Calculated properties

Q: What does r²SCAN give for a Fe-for-Ga substitution (FeGa) in GaN (charge state +1, 4 unpaired electrons)?
A: The distance between Fe and its 3 nearest N neighbours is 1.93 Å and the d(Fe–N) for the 4th nearest N atom is 1.94 Å.

Task: estimate the PBEsol result for the Fe interstitial (Feᵢ) in AlN (charge state +1, 3 unpaired electrons).
Answer: distance between Fe and its 3 nearest N neighbours 2.03 Å, Fe–N bond-stretching stiffness for each of the 3 N atoms closest to Fe 6.9 eV/Å², distance between Fe and its 3 nearest Al neighbours 2.25 Å, Fe–Al bond-stretching stiffness for each of the 3 Al atoms closest to Fe 9.3 eV/Å², interatomic distance r between Fe and its 4th–6th closest Al atoms 2.41 Å and Fe–Al stretching force constant for the 4th to 6th nearest Al atoms 5.2 eV/Å²